First-principles data

| crystal | system | method | remark | shortest Sb-Sb distance within the cluster [Å] | shortest distance to a surface Ti atom [Å] | net Bader charge on the cluster [e] | net Hirshfeld spin moment on the cluster [μB] | adhesion energy against the free cluster frozen in this shape (positive if bound) [eV] |
|---|---|---|---|---|---|---|---|---|
| cluster of 3 Sb atoms on the clean Ti termination of TiN(111) | most stable flat-lying geometry | GGA-PBEsol | includes a change of the slab's own moment; the slab's magnetism may be an artefact | 3.41 | 2.77 | -2.31 | 0.0 | 12.82 |